r2SCAN+rVV10 predicts that polar o-ZrO2 co-doped on the cation sublattice with Ca (3.12%) and Mo (3.12%) (fully relaxed, single Zr30CaMoO64 SQS) (remark: not checked against measurements) has a unit-cell dimension a of 5.277 angstrom, a cell parameter b of 5.064 angstrom and a c of 5.089 angstrom. GGA-PBEsol predicts that rutile TiO2 with 2 Y for Ti and 1 W for Ti in 8 formula units (lowest arrangement found, stress-free, space group Imm2, the ideal rutile cell's axes a ≤ b) (remark: not checked against measurements) has a length of lattice vector a of 4.756 angstrom, a unit-cell edge length b of 4.756 angstrom, a lattice constant c of 3.151 angstrom, a volume per formula unit of 35.53 Å³ and a greatest deviation of any interaxial angle from 90° of 4.4 deg.